Computed values

Within HISS, near-interface C interstitial in nitrided SiO2/4H-SiC on the polar faces (1.8 Å into the amorphous SiO2 from interface 1, the Si face, (0001), of 4H-SiC against nitrided SiO2, bonded to 1 C + 1 H at charge +2, bonded to 1 C + 2 Si at charge -2) (remark: one site in one model; one charge is only metastable; not converged with the cell's size; the same calculation in HSE06 missed its lab check) is found to have a (-1/-2) charge transition level above the VBM of 4H-SiC of 3.86 eV.